formula, space group, system, measured, method, remark, electron affinity [eV]
BaLaCuS3(100) surface, No. 62, "top layer Ba, then S, LaS, Cu and S, from the bulk band edges", -, HSE06, -, 0.69
SbSe2(20-1) surface, No. 12, "top layer Se, then Se and Sb, from the bulk band edges", -, r2SCAN+rVV10, -, 4.33
TiV2O4, Fd-3m, "(100) surface, ending in Ti over V2O4, from the bulk band edges", -, HSE06, -, 1.77
half-Heusler YNiBi(100) surface, -, "top layer half a plane of Ni, then YBi, from the bulk band edges", -, r2SCAN, -, 3.32
Ge7Si25(02-3) surface, No. 1, "top layer Ge2Si14, then Ge5Si11, from the bulk band edges", -, HSE06, -, 4.14
ZnInF3(021) surface, No. 63, "top layer F, then InF, from the bulk band edges", -, HSE06, -, 4.29
K4P2O7(10-10) surface, No. 194, "top layer half a plane of K, then 4 O, from the bulk band edges", -, HSE06, -, -0.31
CsSO3F(010) surface, No. 14, "top layer OF, then Cs, from the bulk band edges", -, r2SCAN, -, 1.10
Pd2OCl2(101) surface, No. 141, "top layer Cl, then Pd, from the bulk band edges", -, r2SCAN, -, 5.58
delafossite YCuO2(01-15) surface, No. 166, "top layer half a plane of YO2, then Cu, from the bulk band edges", -, HSE06, -, 2.00
AgScSnS4(001) surface, No. 74, "top layer Ag, then 2 S, from the bulk band edges", -, r2SCAN, -, 5.20
wurtzite MgTe(21-30) surface, -, "top layer MgTe, then MgTe, from the bulk band edges", -, r2SCAN+rVV10, -, 2.99
Te-I(10-10) surface, -, "top layer Te, then Te and Te, from the bulk band edges", Te (P3121): electron affinity = 4.6 eV, r2SCAN+rVV10, -, 4.41
Y4Hf3O12(01-1) surface, No. 2, "top layer O, then O, O, O and O, from the bulk band edges", -, HSE06, -, 1.11
Ca3Ga2As4, Pnnm, "(010) surface, ending in Ca over As, from the bulk band edges", -, HSE06, -, 2.23
monoclinic As2Se3(010) surface, -, "top layer Se, then Se and As, from the bulk band edges", -, HSE06, -, 3.72
C8H4ClN2OTl(001) surface, No. 14, "top layer half a plane of H, then Cl, from the bulk band edges", -, HSE06, -, 2.80
AgO, P21/c, "(001) surface, ending in O over 2 Ag, from the bulk band edges", -, r2SCAN, -, 5.72
Ge4SiS6(100) surface, No. 9, "top layer S, then Ge, from the bulk band edges", -, r2SCAN+rVV10, -, 3.99
Ca3AsBr3(100) surface, No. 221, "top layer Ca2AsBr, then CaBr2, from the bulk band edges", -, HSE06, -, 2.08
double perovskite Nd2CoMnO6(010) surface, -, "top layer O, then O and Nd, from the bulk band edges", -, HSE06, 4f levels left out, 3.90
willemite-type Zn2GeO4(21-31) surface, -, "top layer Zn, then Zn and O, from the bulk band edges", -, r2SCAN, -, 4.68
Ba4Hf3O10(105) surface, No. 139, "top layer half a plane of Ba2O, then O, from the bulk band edges", -, HSE06, -, -0.19
Sc2GeTe4(40-1) surface, No. 12, "top layer half a plane of Ge, then Te, from the bulk band edges", -, HSE06, -, 4.18
Cu5Sc5O13(211) surface, No. 1, "top layer O, then O and 3 O, from the bulk band edges", -, r2SCAN, -, 5.16
Sn2TeSe6(10-1) surface, No. 12, "top layer Se, then half a plane of Se, Te, half a plane of Se and Sn, from the bulk band edges", -, r2SCAN+rVV10, -, 5.43
Ca4NiO6, R-3c, "(11-20) surface, ending in 2 Ca over 2 O, from the bulk band edges", -, r2SCAN+U, -, 2.63
InSb2S4Cl(001) surface, No. 12, "top layer SbS, then S, from the bulk band edges", -, HSE06, -, 3.56
CrTiMoO6(100) surface, No. 102, "top layer 3 O, then CrTiMo, from the bulk band edges", -, r2SCAN+U, -, 5.70
Ag3BiS3(11-20) surface, No. 161, "top layer Ag, then AgS2, from the bulk band edges", -, HSE06, -, 3.80
Rb4CdBr6(01-12) surface, No. 167, "top layer half a plane of Rb, then Br, from the bulk band edges", -, r2SCAN+rVV10, -, 1.18
CuAuSeS3(001) surface, No. 11, "top layer S, then Cu, from the bulk band edges", -, r2SCAN, -, 4.72